DFT results

* La5Si3N9 in Cmce, (110) surface, ending in half a plane of La4N4 over La, from the bulk band edges: r2SCAN meta-GGA electron affinity χ 0.3 eV
* sillimanite (Al2SiO5) in Pnma, interstitial Al, in the growth that favours it most: r²SCAN with HSE06 band edges (remark: further charges may be stable) defect formation enthalpy with the Fermi energy at midgap 3.68 eV
* (123) orthorhombic Al6Fe5 surface in Immm, #71, top layer Fe2Al3, then Fe: r2SCAN meta-GGA local magnetic moment of the topmost Fe atoms 2.61 Bohr magnetons
* triclinic In2SeTe3Zn in P1, #1, point defect Sn_{In}, site 1a at 0.24 0.76 0.48: r²SCAN+rVV10 with HSE06 band edges emission FWHM at 300 K for hole capture in charge state 0 0.32 eV
* wurtzite BeO in P63mc, Li on Be's site next to a vacancy of O: HSE06 hybrid DFT metastable transition level ε(-1/-2) measured from the VBM 9.27 eV, metastable transition level ε(-1/-2) measured down from the CBM 0.31 eV
* (11-20) wurtzite magnesium telluride surface, top layer MgTe, then MgTe, from the bulk band edges: HSE06 hybrid DFT electron affinity χ 3.0 eV
* enargite-type copper thiophosphate, point defect S_{i}: HSE06 hybrid DFT (remark: further charges may be stable) transition level ε(0/-1) measured from the VBM 1.18 eV, transition level ε(0/-1) measured down from the CBM 1.07 eV
* ZrNF in P21/c, (011) surface, ending in F over ZrN2: r2SCAN meta-GGA isotropic part of the surface stress tensor (positive for tension) 0.7 N/m
* (100) orthorhombic Cl5O2U2 surface in Cmmm, #65, top layer 2 Cl, then U2O2Cl: r2SCAN meta-GGA work function φ 6.3 eV
* rock salt nickel oxide, O vacancy (v_{O}) diffusion, ion charge: -2, path: the easiest: r²SCAN+U on a learned potential's paths diffusion energy barrier 2.72 eV
* LaAu in Pnma, (100) surface, ending in La over Au: r2SCAN meta-GGA isotropic part of the surface stress tensor (positive for tension) 0.9 N/m
* tetragonal AuMn4Ti5 in P4/mmm, #123, point defect v_{Mn}[0], site 2h at 0.5 0.5 0.29, Mn-rich: r2SCAN meta-GGA defect formation enthalpy ΔH_f 1.3 eV
* InAsS4 in I-4, interstitial H: r²SCAN+rVV10 with HSE06 band edges (remark: further charges may be stable) transition level ε(+1/-1) measured from the VBM 1.68 eV, transition level ε(+1/-1) measured down from the CBM 1.26 eV
* CdIn2GeAs4 in I-42m, O on As's site: HSE06 hybrid DFT transition level ε(+1/0) measured from the VBM 0.47 eV, transition level ε(+1/0) measured down from the CBM 0.00 eV
* (110) triclinic CaGe2O5 surface, top layer 2 O, then O: r2SCAN meta-GGA occupied surface-state level above the bulk VBM 0.30 eV, depth of empty surface states below the conduction band minimum 0.17 eV, isotropic part of the surface stress tensor (positive for tension) 2.3 N/m
* (11-24) hexagonal barium nonahydridorhenate surface in P63/mmc, #194, top layer a half layer of H, then H, a half layer of H, a half layer of H and BaReH, from the bulk band edges: r2SCAN meta-GGA ionization potential (IP) 6.9 eV